DFT results

compound & symmetry & functional & result \\
\hline
monoclinic Cl3KPd & No. 12 & r²SCAN+rVV10 & electron mass (at 21° from [101]) 1.1 m_e; electron mass (along b) 1.7 m_e \\
trigonal Br6NdRbSn & No. 149 & r²SCAN+rVV10 & electron mass (in the ab plane) 3.5 m_e; electron mass (along c) 5.0 m_e \\
La5Si3O13 & P63/m & DFT-r2SCAN & electron mass (in the ab plane) 4.0 m_e; electron mass (along c) 1.8 m_e \\
triclinic C12H17N3O2 & No. 2 & r²SCAN+rVV10 & electron mass (at 13° from b) 1.6 m_e; electron mass (at 5° from [111]) 5.7 m_e \\
orthorhombic BrHMg & No. 61 & r²SCAN+rVV10 & electron mass (along a) 0.44 m_e; electron mass (along b) 0.51 m_e; electron mass (along c) 0.84 m_e \\
C8H4N2 & Pmn21 & r²SCAN+rVV10 & electron mass (along c) 0.96 m_e; electron mass (along b) 4.2 m_e \\
tetragonal AgAlCd2Se4 & No. 121 & r²SCAN+rVV10 & electron mass (in the ab plane) 0.14 m_e; electron mass (along c) 0.14 m_e \\
Ca4BiAsO & I4mm & DFT-r2SCAN & electron mass (in the ab plane) 0.22 m_e; electron mass (along c) 1.2 m_e \\
CaLuAl3O7 & P21 & DFT-r2SCAN & electron mass (at 2° from the normal to the bc plane) 0.51 m_e; electron mass (across that direction) 0.44 m_e \\
wadeite-type O9Rb2Si3Zr & - & DFT-r2SCAN & electron mass (in the ab plane) 0.70 m_e; electron mass (along c) 0.57 m_e \\
tetragonal GeHg2S4 & No. 121 & r²SCAN+rVV10 & electron mass (in the ab plane) 0.17 m_e; electron mass (along c) 0.27 m_e \\
KLi3Np2S6 & C2/m & DFT-r2SCAN & electron mass (along b) 4.6 m_e; electron mass (along a) 23 m_e \\
tetragonal Ca3CoO12Se4 & No. 88 & r²SCAN+U & electron mass (in the ab plane) 13 m_e; electron mass (along c) 18 m_e \\
monoclinic BiLi2SbTe4 & No. 10 & r²SCAN+rVV10 & electron mass (along b) 0.17 m_e; electron mass (along c) 0.24 m_e; electron mass (normal to the bc plane) 0.48 m_e \\
LaHoS3 & P21/m & DFT-r2SCAN & electron mass (along b) 0.39 m_e; electron mass (at 8° from c) 0.57 m_e; electron mass (at 8° from the normal to the bc plane) 0.61 m_e \\
Na2VBr2Cl2 & Cmmm & r²SCAN+U+rVV10 & electron mass (along c) 1.4 m_e; electron mass (along b) 27 m_e; electron mass (along a) 46 m_e \\